Simulation summary

Q: What does HSE06 give for a Mgᵢ center in triclinic ordered GeSe₀.₂₅S₀.₇₅ in P1̄ (ordered alloy) (remark: the guest may have taken a host atom's site)?
A: The d_NN(Mg–S) at q = 0 is 2.45 angstrom.